Simulation summary

## trigonal Ca2BaF6(10-10) surface [P-3m1, no. 164], t_film = 7.0 Å
DFT-PBEsol results
ionization potential: 7.29 eV

## 2H-CdI2, free-standing 2D crystal, 4-layer
DFT (LDA) results
ionization potential: 6.32 eV

## tetragonal Pb2SSe(1 0 0) surface [P4/nmm, no. 129], t_film = 6.4 Å
hybrid DFT (HSE06) results
ionization potential: 4.71 eV

## 2H-SnS2 [P-3m1], sheet, 2 layers
r2SCAN+D3(BJ) results
ionization potential: 7.03 eV
experiment: SnS2 (P-3m1): ionisation energy 6.54 eV

## Ta2O5 [Cmmm], (010) surface, 6.5 Å film
LAK results
ionization potential: 5.90 eV

## rhombohedral Zn3Mg2Te5(0 1 0) surface [R3m, no. 160], t_film = 4.4 Å
DFT-PBEsol results
ionization potential: 5.64 eV

## SiGe [C2/m], (100) surface, 11.9 Å film, hydrogen-capped
PBE0@PBE results
ionization potential: 5.13 eV

## Al2Si2O7, (001) thin film, with a thickness of about 9 Å, orientation given in the ordered crystal's own axes
DFT (LDA) results
ionization potential: 7.26 eV